According to scalar-relativistic ωB97M-V, the Rh + Pb system (two neutral atoms in free space) (lowest electronic state found, head-on collision, by centre-of-mass energy) (remark: not checked against measurements) has a distance of closest approach at 1000 eV of 0.754 Å and a distance of closest approach at 3000 eV of 0.554 Å.
At the DD-PBE0 level, interstitial hydrogen in amorphous indium gallium zinc oxide (In:Ga:Zn = 1:2:1) (171-atom sample no. 8, Fermi level at the conduction band minimum, against ½H2) (remark: a learned potential made the glass; not checked against measurements) shows a ΔE_f of the most stable configuration among the sites, q = +1 of -0.66 eV and a minimum formation energy across sites in the -1 charge state, excluding non-hydride configurations at -1 of -0.61 eV.
At the r²SCAN level, Al substituting for Cu at the metastable form of the coincidence interface of Al-terminated θ-CuAl2(001) with Ta-terminated WC-type TaN(0001) (one antisite atom per 1.08 nm², matched at 3:15 surface cells, rotated by 15°, TaN strained by 0.1% and -3.7%) (remark: not checked against measurements; an idealized interface, with no sites tried inside the TaN; the clean interface may be only metastable; the fracture surfaces are metastable; a lower, rearranged form on a fracture surface isn't counted; the host has moments that may be an artifact; the conductor would break within itself first) shows a free-surface segregation energy from a substitutional site in bulk CuAl2 (negative if bound) (antisite atom on the TaN fracture surface) of -1.21 eV.
At the PBEsol ΔSCF on r2SCAN+rVV10 geometries level, a surface Ir atom (bonded to 9 Ir, and to S of the adsorbate; 0.3 Å above the adsorbate-free surface's top heavy atom) beside reacted SF6 (split into F3S (on Ir) and 3 × F (on Ir)) on clean (111) surface of iridium (coverage 0.98 per nm²) (remark: its lab check passed, but had no case like this; other products may be lower) shows an Ir 4f7/2 core-level binding energy relative to E_F (calibrated against one experimental peak) of 61.05 eV and an Ir 4f7/2 core-level shift with respect to the substrate line of 0.24 eV.
According to HSE06, an O vacancy with added NH near the interface of amorphous Al2O3 on amorphous InGaZnO4 (0.4 Å into the amorphous Al2O3 from interface 2) (remark: one site in one model; the passivant doesn't stay bonded at the defect; this method missed its lab check) has a Fermi contact coupling of 14N at the atom carrying the most spin, charge state +3 of 32.9 MHz.
According to r2SCAN+rVV10, the band of the antisymmetric N-H stretch of weakly hydrogen-bonded NH2 bonded to Si (4 modes per cell) at the reacting site before the step N-MoF5* + N2H4 → N-MoF4(NHNH2)* + HF (earlier: MoF6 binds at N-H and loses F as HF; one surface proton had also moved) on β-Si3N4(0001) with 6.0 NH2 and 6.0 NH per nm² (1.5 nm² cell) (remark: not checked against measurements) has an infrared intensity I_⊥ (per cell, field perpendicular to the surface plane) of 13 km/mol.
According to vdW-DF2, acetic acid adsorbed on Mo(110), with half a layer of O in threefold hollows (2×1) (coverage 0.89 per nm², intact) has a shortest O_ads–Mo_surf bond distance of 2.28 Å.
According to r2SCAN-D4/SMD//B3LYP-D4, the aqueous Si(OSiH₃)₂(OH)-OSiH₃ + H₂PO₄⁻ reaction (Si–O cleavage, SiO₂ cluster model) (3 further explicit waters, etchant at 1 mol/L, associative path) (remark: this method missed its lab check) has a G(reactant complex) − G(separated reactants) at 25 °C of 3.3 kJ/mol, a Gibbs free energy of the first transition state (Si-O bond formation) relative to the separated reactants at 25 °C of 41.6 kJ/mol, a G(adduct intermediate) − G(separated reactants) at 25 °C of 31.5 kJ/mol, a ΔG(TS2, Si–O cleavage + H transfer) vs. separated reactants at 25 °C of 49.2 kJ/mol and a G_rel of the product complex (25 °C, reference: infinitely separated reactants) of 14.6 kJ/mol.
According to r²SCAN, an H atom (neighbours Zn at 1.59 Å (which has 3 O), Zn at 1.74 Å (4 O); nearest O at 2.42 and 2.57 Å) at interstitial H (charge -1; as H on metal; nearest metals Zn at 1.6 Å, Zn at 1.7 Å, Ga at 2.5 Å, Ga at 2.8 Å and In at 3.5 Å) in non-crystalline InGaZnO₄ (remark: such values missed their lab check, which had only other elements; a learned potential made the glass; usually not the lowest form at this charge; includes a lasting rearrangement of the glass) has a NQCC C_Q for ²H of 0.071 MHz and an asymmetry η_Q of the quadrupole coupling tensor of 0.33.
At the r2SCAN+rVV10 level, monolayer In₂Se₃ with the α-In₂Se₃-type structure (in a form with sixfold metals and the middle anion centred (AbCaB), on its own relaxed lattice) (remark: not checked against measurements) shows a total energy minus that of the polar structure of 50.85 meV per 5-atom cell.
According to ωB97M-V/SMD//B3LYP-D4 with 12 explicit outer waters, [Co(H₂O)₆]²⁺ + NH₃ ⇌ [Co(NH₃)(H₂O)₅]²⁺ + H₂O in water (remark: this method missed its lab check; the method's mean absolute error on like measurements is 1.8 log units) has a log K for binding at 25 °C of 5.0 and a standard Gibbs free energy of reaction at 25 °C of -28.4 kJ/mol.
At the r2SCAN+rVV10//rev-vdW-DF2 level, the reaction Co(CH2CHCH2)(CO)3(g) + 2 SiH3N(CH3)2(g) → CoSi2(s) + 2 CH3NCH2(g) + 3/2 C2H2(g) + 3 CO(g) + 5 H2(g) (remark: this method missed its lab check, putting depositions too far uphill) shows an electronic energy change of the reaction, ΔE of 7.80 eV, a Δ_rG at 200 °C, p_i = 1 bar for every gas of 1.54 eV, a Δ_rG at 300 °C, p_i = 1 bar for every gas of 0.44 eV and a Δ_rG at 400 °C, p_i = 1 bar for every gas of -0.67 eV.
At the HISS level, a vacant Si site near the boundary between HfO₂ and a Si(001) substrate (1.7 Å into the Si from interface 1, the upper (001) face of Si against HfO2, at a site bonded to 4 Si) (remark: one site in one model; the carrier is trapped on other atoms nearby; not converged with the cell's size; the same calculation in HSE06 missed its lab check) shows a Fermi energy relative to the Si VBM at which charge states -1 and -2 are equally stable of 1.40 eV.
At the r²SCAN level, polar Pca2₁ ZrO₂ with cation-site fractions of 3.12% Al and 3.12% Ta (stress-free, one quasi-random Zr30AlTaO64 cell, lowest unconstrained path found for polarization reversal in 32 formula units) (remark: not checked against measurements) shows a polarization switching barrier of 19.3 meV per formula unit.
According to r2SCAN+rVV10, the reaction Si-O + H2O → Si-OH + H-O of one molecule with one Si-O bond in glassy Na₂Si₂O₅ (at one 1.57 Å bond picked for a low transition state, with the attacked Si bonded to 4 O, and the leaving O to 1 Si and 3 Na at angles of 119°, 119° and 120° to the bond) (remark: a learned potential made the glass; other bonds change too; the attacked bond doesn't fully break) has a ZPE(TS) − ZPE(free gas) − ZPE(empty glass) of 0.06 eV and a zero-point vibrational energy correction to the reaction energy (isolated molecule and bare glass as reactants) of 0.14 eV.
According to HSE06-D3(BJ)//r2SCAN+rVV10 with a ωB97M-V cluster correction, the reaction O-H* + SiH3Me → O-SiH2Me* + H2 (first ligand exchange) on a-SiO₂ (4.1 OH/nm²) (1.45 nm² cell) (remark: r2SCAN+rVV10 missed its lab check on barriers; one patch of a glass that a learned potential made) has an intrinsic activation energy (adsorbed state to transition state) of 1.81 eV, a transition-state energy relative to the separated reactants of 1.24 eV, a reverse activation energy relative to the adsorbed products of 2.43 eV and an overall barrier for reaction and desorption, taken as the largest uphill energy difference from any earlier to any later state of 1.81 eV.
At the PBE0-D3(BJ) on r2SCAN+rVV10 geometries level, the reaction Si-CH3 + H2S → Si-SH + CH4 of one molecule with one Si-CH3 bond in carbon-doped oxide (SiCOH) with two CH3 for every three Si (amorphous Si₂₇C₁₈O₄₅H₅₄ model) (at one 1.83 Å bond picked as typical, with the attacked Si bonded to 3 O and 1 C, and the leaving C to 3 H and 1 Si at angles of 109°, 110° and 113° to the bond) (remark: not checked against measurements; the glass is a bond-switching model) shows an initial-state energy (molecule next to the bond) referenced to the free gas and the bare glass of -0.42 eV.
At the RPBE//rev-vdW-DF2 level, CH₂C(CH)O adsorbed on the Ni(111) surface (remark: the same calculation in rev-vdW-DF2 missed its lab check) shows a ΔE_form with CH₄, H₂O and H₂ gases as the energy reference of 5.24 eV.
According to PBEsol + spin-orbit coupling + Landauer transport, the (32-52) twin boundary in hcp Hf (remark: the same calculation in r2SCAN missed its lab check; a lower structure may exist; may depend on the cell's size) has an area-normalized resistance of 2.39 fΩ m², a mean probability of electron backscattering at the interface of 54.9 % and a Landauer conductance per unit area of 0.2300 ×10¹⁵ S/m².
According to r2SCAN+rVV10//rev-vdW-DF2, the reaction Ir(CH3CH(CH2)CH3)F5* + H* → IrF5* + CH3CH(CH3)CH3* on Al/Ir-terminated IrAl(110) (remark: this method puts whole depositions too far uphill; a bond is so stretched that an adsorbate may be little more than its pieces) has a reaction energy relative to isolated adsorbed species, without coadsorbate interactions of -0.28 eV.
At the LDA on r2SCAN+rVV10 geometries level, a free-standing (10-10) film of 6 cation layers cut from wurtzite (P63mc) AlN (2×1 cell, with 4 H2O taken up on each face per 31 Å² cell) (remark: not checked against measurements) shows a ΔE vs. bulk WZ (P63mc) + free H₂O at 0 K of -452.2 meV per cation.
According to ωB97M-V//r2SCAN+rVV10, the reaction AlI* + 2 F* → AlF2I(g) at the added Al atom (originally bonded to 5 F) on α-AlF₃ (011̄2) surface with one additional AlF₃ unit on it (1.92 nm² cell) (remark: not checked against measurements) has an E_des(etch product) of 3.18 eV.
According to r2SCAN + transition-state theory with r2SCAN vibrations, cubic cobalt silicide (CoSi) in No. 198 (stoichiometric crystal) (remark: this method missed its lab check on diffusion in compounds; a lower path may exist) has an Arrhenius activation energy of the Si net-transport diffusion coefficient (not the tracer one) at 300 °C of 2.46 eV and an activation volume for net-transport (non-tracer) diffusion of Si of 1.45 atomic volumes.
According to rev-vdW-DF2, Ru(cyclo[C(CH(CH3)2)CHCHC(CH2)CHCH]) adsorbed on Ru(0001) (remark: this method missed its lab check) has a reaction energy of formation from solid ruthenium, gaseous CH₄ and gaseous H₂ of 7.63 eV.